Computed values

The point defect Te_S in Zn3Rb2S4 (Ibam) (1-in-16 replacement) was studied in r2SCAN-L (remark: doubtful: it includes the strain energy of another functional's geometry), where its substitution energy equals 1.00 eV.
The point defect Al_Ge (site 1 of 3) in Sr4SiGe3 (Pmm2) (1-in-12 replacement) was studied in HSE06, where its substitution energy equals 0.57 eV.
Ca substituting for Lu in fergusonite LuNbO4 (C2/c) (1 in 4) was studied in r²SCAN, where its substitution energy equals 4.26 eV.
Within r²SCAN, the point defect Pd_Rh in Sn2RhLa (R-3m) (1-in-8 replacement) is found to have a substitution energy of -0.21 eV.
Within r2SCAN+SOC, Sc substituting for Ta in theta-TaN (P-6m2) (1 in 18) is found to have a substitution energy of 0.19 eV.
Within GGA-PBEsol, the point defect Fe_Cr (site 2 of 4) in GaCr8Ta3 (P3m1) (1-in-24 replacement) is found to have a substitution energy of -0.44 eV.
Within optB88-vdW, Zn substituting for Li (next to 1 As, 3 Li and 2 Sb) in Cs2Li4AsSb (Pmm2) (1 in 16) (remark: doubtful: it includes the strain energy of another functional's geometry) is found to have a substitution energy of 1.38 eV.
Within GGA-PBEsol, the point defect Sn_As (site 2 of 2) in In5P2As3 (F222) (1-in-9 replacement) is found to have a substitution energy of 1.35 eV.
Within r2SCAN+SOC, the point defect Mo_Ti (site 1 of 2) in Ti3C2O (C2/m) (1-in-18 replacement) (remark: doubtful: it includes the strain energy of another functional's geometry) is found to have a substitution energy of 2.25 eV.
The point defect Pt_Pd (site 1 of 2) in CuPd2Mg (I4/mmm) (1-in-16 replacement) was studied in HSE06 (remark: doubtful: it includes the strain energy of another functional's geometry), where its substitution energy equals -0.06 eV.
The point defect Sb_As in La2AsSe (Pmmn) (1-in-8 replacement) was studied in GGA-PBEsol, where its substitution energy equals 0.90 eV.
Pd substituting for Sb in famatinite Cu3SbS4 (I-42m) (1 in 4) was studied in PET-MAD-S 1.6 (machine-learned potential), where its substitution energy equals 0.63 eV.